First-principles data

With LDA, we obtain for Sr4Zn [I4/mmm, #139] (remark: doubtful: it includes the strain energy of another functional's geometry) a formation enthalpy of -0.05 eV atom⁻¹.
Calculations on ZrGa2 [P6/mmm, #191] with PBEsol yield a near-Fermi-level density of states (DOS, window half-width ≈ 0.2 eV) of 0.185 states/eV per atom.
Calculations on PtCuAl2 [Cm] with SevenNet-0 (machine-learned potential) yield a V/N of 14.3 Å³ per atom.
With WC, we obtain for BaIr2Si2 [I4/mmm, #139] a near-Fermi-level density of states (DOS, window half-width ≈ 0.2 eV) of 0.257 states/eV per atom.
Calculations on HfV4Se10 [P-3m1] with r2SCAN+rVV10 yield a near-Fermi-level density of states (DOS, window half-width ≈ 0.4 eV) of 0.542 states/eV per atom, an electron spin polarization in an energy window around EF of 77.96 % and a largest local spin magnetic moment μ_spin of 1.376 μB.
With PBEsol, we obtain for Sr2Hf3O8 [C2/m, #12] a static relative permittivity of 15.0.
With r²SCAN, we obtain for ZrTi3S8 [R-3m] (at 3 GPa) (remark: without LO-TO splitting) a highest phonon wavenumber at q = 0 (without LO–TO splitting) of 387 cm-1.
Calculations on KPtO6I [P312, #149] (-0.75% biaxial strain in the (11-20) plane) with r2SCAN+D3(BJ) yield a relative permittivity εr (electronic contribution, averaged over directions) of 3.804 and a mean long-wavelength refractive index of 1.950.